Simulation summary

r2SCAN predicts that the La2Pt3Ge (1 1 1) surface in Pmm2 (terminated by a half layer of Pt, with PtGe beneath and, on the other side, terminated by a half layer of Pt, with Pt and 2 La beneath) has a mean surface energy of 1.02 J/m² and a mean tensile surface stress averaged over directions of 0.8 N/m.
r2SCAN predicts that the Zn2SiO5 (1 1 0) surface in Imm2 (terminated by a half layer of O, with ZnO beneath) has a mean surface energy of 1.05 J/m² and a mean tensile surface stress averaged over directions of -0.3 N/m.
r2SCAN predicts that the ErMn2 (10-11) surface in P63/mmc (Mn-terminated, with Mn and ErMn beneath and, on the other side, Er-terminated, with Er and 2 Mn beneath) has a mean surface energy of 1.59 J/m² and a mean tensile surface stress averaged over directions of 0.8 N/m.
r2SCAN predicts that the (110) surface of In7GaO12 in C2/c (ending in InO2 over Ga2O2 and, on the other side, ending in InO3 over 2 In) has a mean surface energy of 1.31 J/m², a filled surface states above valence top of 0.44 eV and a mean tensile surface stress averaged over directions of 1.4 N/m.
r2SCAN gives the Na5Al3F14 (1 0 1) surface in P4/mnc (F-terminated, with F, F, Na, NaAl, Na, F, F, F, F, F and F beneath and, on the other side, F-terminated, with F and F beneath) a mean surface energy of 0.64 J/m², a filled surface states above valence top of 1.75 eV, an empty surface states below conduction bottom of 0.15 eV and a mean tensile surface stress averaged over directions of 0.7 N/m.
r2SCAN gives the rhombohedral nickel subsulfide (11-20) surface (Ni-terminated, with 2 Ni beneath and, on the other side, terminated by 2 S, with 2 Ni beneath) a mean surface energy of 1.12 J/m² and a mean tensile surface stress averaged over directions of 0.1 N/m.
r2SCAN gives the (010) surface of CaTiO3 in Cmcm (ending in Ca2O2 over O and, on the other side, ending in O over Ti2O2) a mean surface energy of 1.31 J/m², a filled surface states above valence top of 1.02 eV and a mean tensile surface stress averaged over directions of 1.6 N/m.
r2SCAN predicts that the Rb3Au7 (1 1 0) surface in Cmmm (RbAu-terminated, with Rb beneath and, on the other side, Rb-terminated, with 2 Au beneath) has a mean surface energy of 0.41 J/m² and a mean tensile surface stress averaged over directions of 0.5 N/m.
r2SCAN+rVV10 gives the (010) surface of SrIn2Se4 in Fddd (ending in half a plane of Sr over Se) a mean surface energy of 0.52 J/m² and a mean tensile surface stress averaged over directions of -0.3 N/m.
r2SCAN gives the Ti8ON7 (1 1 1) surface in Fm-3m (terminated by a half layer of Ti, with 4 N beneath and, on the other side, terminated by a half layer of Ti, with ON3 beneath) a mean surface energy of 3.10 J/m² and a mean tensile surface stress averaged over directions of 0.3 N/m.
r2SCAN gives the 6H-Ba3YIr2O9 (10-11) surface (Ba2O6-terminated, with Ir beneath and, on the other side, BaO-terminated, with Y beneath) a mean surface energy of 1.17 J/m² and a mean tensile surface stress averaged over directions of 0.3 N/m.
r2SCAN gives the LaMgPd2Ge2 (10-10) surface in P-3m1 (LaMg-terminated, with PdGe beneath and, on the other side, PdGe-terminated, with PdGe beneath) a mean surface energy of 1.33 J/m² and a mean tensile surface stress averaged over directions of 0.4 N/m.
r2SCAN predicts that the (101) surface of Nd10Au3As8O10 in I4/m (ending in Nd over O, As, O, Nd and Au and, on the other side, ending in Nd over As) has a mean surface energy of 0.92 J/m² and a mean tensile surface stress averaged over directions of 0.8 N/m.
r2SCAN+U predicts that the Cs2KMn3F12 (0 0 1) surface in C2/c (terminated by a half layer of K, with Cs beneath) has a mean surface energy of 0.35 J/m², a filled surface states above valence top of 0.14 eV and a mean tensile surface stress averaged over directions of 0.1 N/m.
r2SCAN predicts that a (10-11)-oriented surface of chromium(III) telluride (Cr2Te3) in P-31c (Te-terminated, with Cr beneath) has a mean surface energy of 0.64 J/m² and a mean tensile surface stress averaged over directions of 0.2 N/m.
r2SCAN+U predicts that the K2NaFeO3 (1 1 1) surface in Cmme (KNa-terminated, with O beneath and, on the other side, K-terminated, with O beneath) has a mean surface energy of 0.66 J/m², a filled surface states above valence top of 0.50 eV, an empty surface states below conduction bottom of 1.65 eV and a mean tensile surface stress averaged over directions of 0.2 N/m.